Simulation summary

Crystal; Space group; Case; Theory; Remark; Result
Co₆Pd; P-3m1; -; PBEsol+DMFT; -; "largest long-lived d-shell local moment in the paramagnetic state 1.067 μ_B; largest instantaneous d-shell magnetic moment 1.707 μ_B"
Rb₂NiBr₅; I4mm; Rb-site Ba, 1 in 8; PBEsol+DMFT; -; "largest long-lived d-shell local moment in the paramagnetic state 1.589 μ_B; largest instantaneous d-shell magnetic moment 1.734 μ_B"
YNiP; P6₃/mmc; neutral interstitial C, 36-atom cell; PBEsol+DMFT; -; "largest long-lived d-shell local moment in the paramagnetic state 0.085 μ_B; largest instantaneous d-shell magnetic moment 1.056 μ_B"
ScTiCo₂; P4/mmm; -; PBEsol+DMFT; -; "largest long-lived d-shell local moment in the paramagnetic state 0.304 μ_B; largest instantaneous d-shell magnetic moment 1.613 μ_B"
Mn₂PdNi₃; P2/m; -; PBEsol+DMFT; -; "largest long-lived d-shell local moment in the paramagnetic state 3.658 μ_B; largest instantaneous d-shell magnetic moment 3.793 μ_B"
Mg₃RuO₆; R-3; Ru-site Os (site 2 of 2), 1 in 4; PBEsol+DMFT; -; "largest long-lived d-shell local moment in the paramagnetic state 2.179 μ_B; largest instantaneous d-shell magnetic moment 2.556 μ_B"
barium nickelate (BaNiO₃); P6₃mc; (11-20) slab, 5.6 Å film; PBEsol+DMFT; -; "largest long-lived d-shell local moment in the paramagnetic state 0.000 μ_B; largest instantaneous d-shell magnetic moment 1.186 μ_B"
BaNb₅O₈; P4/m; neutral interstitial Nb, 28-atom cell; PBEsol+DMFT; -; "largest long-lived d-shell local moment in the paramagnetic state 0.080 μ_B; largest instantaneous d-shell magnetic moment 1.537 μ_B"
Ti₃C₂N(010) surface; Immm; 4.3 Å film; PBEsol+DMFT; -; "largest long-lived d-shell local moment in the paramagnetic state 0.079 μ_B; largest instantaneous d-shell magnetic moment 1.485 μ_B; mass enhancement m*/m 1.136"
TaNbMo₂P₄; P3m1; -; PBEsol+DMFT; -; "largest long-lived d-shell local moment in the paramagnetic state 0.115 μ_B; largest instantaneous d-shell magnetic moment 1.740 μ_B"
Mn2CoAl; F-43m; W substituting for Co, 1 in 8; PBEsol+DMFT; -; "largest long-lived d-shell local moment in the paramagnetic state 3.243 μ_B; largest instantaneous d-shell magnetic moment 3.477 μ_B"
LaNb2O6; C2/m; -; PBEsol+DMFT; -; "largest long-lived d-shell local moment in the paramagnetic state 0.056 μ_B; largest instantaneous d-shell magnetic moment 1.409 μ_B; mass enhancement m*/m 1.108"
Fe₂PtAl₃(110) surface; P4/mmm; 8.2 Å film; PBEsol+DMFT; -; "largest long-lived d-shell local moment in the paramagnetic state 1.468 μ_B; largest instantaneous d-shell magnetic moment 2.100 μ_B; mass enhancement m*/m 2.692"
W₂MoVO₈; Cmm2; -; PBEsol+DMFT; -; "largest long-lived d-shell local moment in the paramagnetic state 0.761 μ_B; largest instantaneous d-shell magnetic moment 1.744 μ_B; mass enhancement m*/m 1.631"
LaYRuPd; F-43m; -; PBEsol+DMFT; -; "largest long-lived d-shell local moment in the paramagnetic state 0.066 μ_B; largest instantaneous d-shell magnetic moment 1.477 μ_B; mass enhancement m*/m 1.084"
Ca₂MnSbO₆; C2/m; Sb-site As, 1 in 4; PBEsol+DMFT; not the ground state; "largest long-lived d-shell local moment in the paramagnetic state 3.881 μ_B; largest instantaneous d-shell magnetic moment 3.962 μ_B"